{"formula": "cubic Co₂MnSi(111)/rhombohedral CdCl₂(0001) contact", "xc": "r2SCAN+rVV10 with HSE06 band edges", "remark": "this method failed a lab check: a barrier's change between two metals on one substrate", "barrier height Φ_Bn [eV]": 0.0411, "barrier height Φ_Bp [eV]": 4.82}